{"compound": "Cu5NiCo", "space_group": "#8", "method": "PBEsol", "net spin moment [μB per atom]": 0.20}
{"compound": "Cu2CeLa3O8", "space_group": "#38", "method": "r2SCAN", "net spin moment [μB per atom]": 0.01}
{"compound": "InFe6Ge", "space_group": "#123", "method": "r2SCAN+rVV10", "net spin moment [μB per atom]": 1.92}
{"compound": "Mn2CaP2", "space_group": "#139", "system": "-0.5% isotropic strain within the (001) plane", "method": "r2SCAN", "net spin moment [μB per atom]": 0.61}
{"compound": "FeAuIBr3", "space_group": "#1", "method": "rev-vdW-DF2", "net spin moment [μB per atom]": 0.00}
{"compound": "TaCrMg2N4", "space_group": "#10", "system": "[100] axis strained uniaxially by -1.5%", "method": "r2SCAN", "net spin moment [μB per atom]": 0.00}
{"compound": "Pd2Pt3Co2", "space_group": "#12", "system": "FM", "method": "WC", "net spin moment [μB per atom]": 0.78}
{"compound": "CuNiEu2As2", "space_group": "#187", "method": "r2SCAN", "net spin moment [μB per atom]": 2.26}
{"compound": "V2SSe3", "space_group": "Pmn21", "system": "on the lattice of Sn2SSe3", "method": "rev-vdW-DF2", "net spin moment [μB per atom]": 0.37}
{"compound": "Ge2Cu3ZnO6", "space_group": "P4mm", "method": "r2SCAN+rVV10", "remark": "doubtful", "net spin moment [μB per atom]": 0.05}
{"compound": "Ni2Pt3Pd2", "space_group": "#107", "method": "PBEsol", "net spin moment [μB per atom]": 0.28}
{"compound": "In3Pd2Gd", "space_group": "#191", "method": "PBEsol", "net spin moment [μB per atom]": 1.19}